According to GGA-PBEsol, Ni<sub>3</sub>PtSi<sub>4</sub> [Cmmm, no. 65] (keeping the PtNi<sub>3</sub>Al<sub>4</sub> lattice) has a mean distance to the nearest neighbour of 2.485 Å and a mean distance from the Si site to its 14 nearest neighbours of 2.695 Å.
According to GGA-PBE, Al<sub>2</sub>SnZr [Pmm2, no. 25] (ε_[100] = +1%, uniaxial) (remark: doubtful) has a mean Fermi velocity of 4.758 10⁵ m/s.
At the r²SCAN level, AlSnTe<sub>2</sub> [P4/mmm, no. 123] shows a density of 5.767 g/cm³, a mean distance to the nearest neighbour of 3.051 Å, a lattice constant a of 4.350 Å, a lattice constant c of 6.102 Å and a mean distance from the Al site to its 6 nearest neighbours of 3.067 Å.
According to r²SCAN, Cd5ZnS3Se3 [P3m1] (+1% biaxial strain in the (0001) plane) has an energy relative to the unstrained cell of 1.144 meV/atom and a mean in-plane stress, positive in tension of 0.836 GPa.